CuMnO<sub>2</sub> (space group P-1, No. 2), biaxial ε<sub>∥</sub> = +2%, (001) plane by SevenNet-0 (machine-learned potential) => strain-induced change in total energy 4.080 meV atom⁻¹, half-trace of the in-plane stress tensor (compression negative) 2.587 GPa
Ti3MoRu3Co (space group P4mm), +3% biaxial strain in the (100) plane, other dimensions held by HSEsol (remark: doubtful) => strain-induced change in total energy 42.65 meV atom⁻¹, half-trace of the in-plane stress tensor (compression negative) 15.31 GPa
Mn<sub>3</sub>Sn (space group Fm-3m, No. 225), under uniaxial strain of -1.5% in the [001] direction by hybrid DFT (HSE06) (remark: not the ground state; doubtful) => strain-induced change in total energy -0.254 meV atom⁻¹, applied uniaxial stress (σ > 0 for tension) 0.246 GPa
ZrTe (space group P-6m2, No. 187), +3% strain along [1-100], no Poisson relaxation by DFT (r2SCAN) => strain-induced change in total energy 8.814 meV atom⁻¹, applied uniaxial stress (σ > 0 for tension) 3.839 GPa
Zr3Ir2Cu (space group Cmmm), -4.5% uniaxial strain along [001], other dimensions held by DFT (r2SCAN) (remark: doubtful) => strain-induced change in total energy 30.21 meV atom⁻¹
SrCuO2 (space group Cmcm), -1% uniaxial strain along [010] by DFT-PBEsol (remark: doubtful) => strain-induced change in total energy 0.607 meV atom⁻¹, applied uniaxial stress (σ > 0 for tension) -1.416 GPa
Ag<sub>12</sub>CuAu (space group Cmmm, No. 65), under uniaxial strain of -0.5% in the [100] direction by SevenNet-l3i5 (machine-learned potential) => strain-induced change in total energy 0.059 meV atom⁻¹, applied uniaxial stress (σ > 0 for tension) -0.208 GPa
Ba<sub>2</sub>Cu<sub>2</sub>AsSbF<sub>2</sub> (space group P4mm, No. 99), biaxial ε<sub>∥</sub> = -2.4%, (001) plane by DFT (r2SCAN) (remark: doubtful) => strain-induced change in total energy 6.820 meV atom⁻¹
Ca<sub>4</sub>Ni<sub>4</sub>Al (space group C2/m, No. 12), (010) plane strained biaxially by +1.5%, remaining dimensions unchanged by SevenNet-0 (machine-learned potential) => strain-induced change in total energy 3.183 meV atom⁻¹, half-trace of the in-plane stress tensor (compression negative) 1.594 GPa
Mn<sub>3</sub>Co<sub>3</sub>Ni<sub>2</sub> (space group Immm, No. 71), (100) plane strained biaxially by +3%, remaining dimensions unchanged by PET-OMat-S (machine-learned potential) => strain-induced change in total energy 20.16 meV atom⁻¹, half-trace of the in-plane stress tensor (compression negative) 8.598 GPa
Ga<sub>3</sub>Al<sub>3</sub>P<sub>4</sub>N<sub>2</sub> (space group P3m1, No. 156), biaxial ε<sub>∥</sub> = -1.2%, (11-20) plane by DFT (r2SCAN) => strain-induced change in total energy 3.626 meV atom⁻¹, half-trace of the in-plane stress tensor (compression negative) -2.913 GPa
Hf<sub>3</sub>FeRh<sub>2</sub> (space group P4/mmm, No. 123), biaxial ε<sub>∥</sub> = -1.2%, (001) plane by MACE-MPA-0 (machine-learned potential) => strain-induced change in total energy 2.100 meV atom⁻¹, half-trace of the in-plane stress tensor (compression negative) -1.691 GPa
stannite-type Cu<sub>2</sub>HgSiTe<sub>4</sub>, under uniaxial strain of +2% in the [100] direction by DFT-PBEsol => strain-induced change in total energy 1.387 meV atom⁻¹, applied uniaxial stress (σ > 0 for tension) 0.829 GPa
ε-FeSi (space group P213), -1.5% biaxial strain in the (110) plane by PET-MAD-S 1.6 (machine-learned potential) => strain-induced change in total energy 6.932 meV atom⁻¹, half-trace of the in-plane stress tensor (compression negative) -7.065 GPa
Sn2PtTe6 (space group P-3m1), -1.2% biaxial strain in the (10-10) plane by r2SCAN+rVV10 (remark: doubtful) => strain-induced change in total energy 1.615 meV atom⁻¹
Pb4Sn2Se5Te (space group P3m1), +3.6% shear strain between [1-100] and [11-20] by DFT-PBEsol => strain-induced change in total energy 3.628 meV atom⁻¹, shearing stress (τ) 1.126 GPa